First-principles data

Ir(111), with a quarter layer of O in fcc hollows (2×2), Cl atom (bonded to Si, and to Ir of the surface) of intact adsorbed SiCl4, coverage 0.98 per nm² | r2SCAN ΔSCF on r2SCAN+rVV10 geometries (remark: its lab check passed, but had no case like this; at best metastable, as a reacted form is lower) | EB(Cl 2p3/2) (EF = 0, calibrated to one experimental line) 199.80 eV
bare GaAs(110) surface, Cl atom (in ClMoO2; bonded to Mo) of the adsorbed product of the step MoO2Cl2 → MoO2Cl* + Cl*, adsorbed at an areal density of 0.74/nm² | HSE06 ΔSCF on r2SCAN+rVV10 geometries (remark: its lab check passed, but had no case like this; the product may have lower forms; less sure, as electrons probably drifted into a level that the hole pulls down) | Cl 2p3/2 core-level binding energy (CLBE, from the surface's pre-adsorption vacuum level, aligned to one measured peak) 204.37 eV